ωB97X-D3(BJ) predicts that the gas-phase protolysis TaBr5 + CH3CH2OH → Ta(CH3CH2O)Br4 + HBr has a Ta–Br bond distance (reacting bond, first reactant) of 2.46 Å, a BO_Mayer(Ta–Br) of the reacting bond in reactant 1 of 1.15, a Ta Hirshfeld charge (first reactant) of 0.48 e, a H–O bond length (reacting bond, second reactant) of 0.96 Å and a H-O Mayer BO (reacting bond, reactant 2) of 0.98.
r2SCAN predicts that Ga on Si's site near the interface of SiO2 on the polar faces of Al0.25Ga0.75N (2.3 Å into the amorphous SiO2 from interface 1, the metal face, (0001), of Al0.25Ga0.75N against SiO2, at a site bonded to 4 O, Fermi level at the VBM of Al0.25Ga0.75N, against α-Ga and Si) (remark: one site in one model; not converged with the cell's size; not checked against measurements) has an E_form(q = +1) of 5.53 eV.